Simulation summary

a-In–Ga–Zn–O with cation ratio In:Ga:Zn = 1:3:2, O atom (bonded to 2 Ga and 1 Zn at 1.82 to 1.95 Å), defect-free, melt-quenched sample 5 by r2SCAN with semicore states (remark: such values missed their lab check; a learned potential made the glass) -> quadrupole coupling C_Q of ¹⁷O 4.71 MHz
amorphous In-Zn oxide (In:Zn = 1:5), O atom (bonded to 1 In and 3 Zn at 2.01 to 2.10 Å), defect-free, quenched sample 2 by HSE06 on r2SCAN geometries (remark: such values missed their lab check; a learned potential made the glass) -> quadrupole coupling C_Q of ¹⁷O 3.35 MHz
non-crystalline InGaZnO<sub>4</sub>, O atom (bonded to 2 In, 1 Ga and 1 Zn; 3.12 Å from the defect) at an O vacancy (charge 0; the missing O was bonded to 1 In, 1 Ga and 1 Zn; nearest metals Ga at 1.7 Å, Zn at 1.8 Å, In at 2.4 Å, Zn at 3.2 Å and In at 3.4 Å) by LAK on r2SCAN geometries (remark: such values missed their lab check; a learned potential made the glass) -> quadrupole coupling C_Q of ¹⁷O -2.66 MHz
a-InGaO (In:Ga = 1:1), O atom (bonded to 3 In and 1 Ga; 2.66 Å from the defect) at interstitial H (charge +1; as a hydroxyl; nearest metals Ga at 2.4 Å, In at 2.7 Å, Ga at 2.8 Å, In at 2.9 Å and In at 3.1 Å) by HSE06 on r2SCAN geometries (remark: such values missed their lab check; a learned potential made the glass; includes a lasting rearrangement of the glass) -> quadrupole coupling C_Q of ¹⁷O 1.77 MHz
a-In–Ga–Zn–O with cation ratio In:Ga:Zn = 3:2:1, O atom (bonded to 3 In and 1 Ga; 3.02 Å from the defect) at an O vacancy holding two H (charge +2; as one H on metal and a hydroxyl; the missing O was bonded to 2 In, 1 Ga and 1 Zn; nearest metals Ga at 1.9 Å, Zn at 2.4 Å, In at 2.7 Å, In at 3.0 Å and In at 3.7 Å) by DFT (r2SCAN) (remark: such values missed their lab check; a learned potential made the glass; the sign means little, as η is near 1) -> quadrupole coupling C_Q of ¹⁷O -2.66 MHz, field-gradient asymmetry η 0.97
non-crystalline Ga<sub>2</sub>O<sub>3</sub>, O atom (bonded to 3 Ga; 3.39 Å from the defect) at interstitial H (charge +1; as a hydroxyl; nearest metals Ga at 2.4 Å, Ga at 2.5 Å, Ga at 2.6 Å, Ga at 2.7 Å and Ga at 3.2 Å) by HSE06 on r2SCAN geometries (remark: such values missed their lab check; a learned potential made the glass) -> quadrupole coupling C_Q of ¹⁷O 4.69 MHz
a-In–Ga–Zn–O with cation ratio In:Ga:Zn = 1:1:4, O atom (bonded to 1 Ga and 3 Zn; 3.71 Å from the defect) at interstitial H (charge -1; as a hydroxyl; nearest metals Zn at 2.4 Å, Zn at 2.5 Å, Ga at 2.5 Å, Ga at 2.8 Å and In at 3.2 Å) by DFT (r2SCAN) (remark: such values missed their lab check; a learned potential made the glass; it may ionize in a larger cell; metals trap two of the electrons, and in HSE06 such forms are almost never as stable as charge +1; includes a lasting rearrangement of the glass) -> quadrupole coupling C_Q of ¹⁷O -2.61 MHz, field-gradient asymmetry η 0.09
a-In–Ga–Zn–O with cation ratio In:Ga:Zn = 3:1:2, O atom (bonded to 2 In and 2 Zn at 2.02 to 2.23 Å), defect-free, melt-quenched sample 2 by DFT (r2SCAN) (remark: such values missed their lab check; a learned potential made the glass) -> quadrupole coupling C_Q of ¹⁷O 3.99 MHz, field-gradient asymmetry η 0.39
a-In–Ga–Zn–O with cation ratio In:Ga:Zn = 2:1:1, O atom (bonded to 3 In and 1 Zn; 2.90 Å from the defect) at interstitial H (charge -1; as H on metal; nearest metals Zn at 1.6 Å, In at 1.8 Å, In at 3.2 Å, In at 3.4 Å and Ga at 3.5 Å) by LAK on r2SCAN geometries (remark: such values missed their lab check; a learned potential made the glass; usually not the lowest form at this charge; includes a lasting rearrangement of the glass) -> quadrupole coupling C_Q of ¹⁷O -1.99 MHz
a-InZnO (In:Zn = 1:3), O atom (bonded to 4 Zn; 3.06 Å from the defect) at an O vacancy holding one H (charge +1; as H on metal; the missing O was bonded to 4 Zn; nearest metals Zn at 1.7 Å, Zn at 2.0 Å, Zn at 2.4 Å, Zn at 2.6 Å and Zn at 3.4 Å) by DFT (r2SCAN) (remark: such values missed their lab check; a learned potential made the glass; includes a lasting rearrangement of the glass) -> quadrupole coupling C_Q of ¹⁷O -2.15 MHz, field-gradient asymmetry η 0.73
a-InZnO (In:Zn = 5:1), O atom (neighbours In at 2.12 Å (which has 4 O), In at 2.14 Å (5 O), In at 2.29 Å (6 O), In at 2.36 Å (6 O); 2.42 Å from the defect) at an O vacancy holding two H (charge 0; as two H on metals; the missing O was bonded to 3 In; nearest metals In at 2.0 Å, In at 2.1 Å, In at 2.3 Å, In at 2.8 Å and In at 3.3 Å) by HSE06 on r2SCAN geometries (remark: such values missed their lab check; a learned potential made the glass) -> quadrupole coupling C_Q of ¹⁷O 2.06 MHz, field-gradient asymmetry η 0.63
a-In–Ga–Zn–O with cation ratio In:Ga:Zn = 5:1:3, O atom (bonded to 2 In and 2 Zn; 3.02 Å from the defect) at interstitial H (charge -1; as a hydroxyl; nearest metals Zn at 2.4 Å, In at 2.5 Å, In at 2.6 Å, In at 2.9 Å and In at 3.1 Å) by LAK on r2SCAN geometries (remark: such values missed their lab check; a learned potential made the glass; it may ionize in a larger cell; metals trap two of the electrons, and in HSE06 such forms are almost never as stable as charge +1; includes a lasting rearrangement of the glass) -> quadrupole coupling C_Q of ¹⁷O 3.66 MHz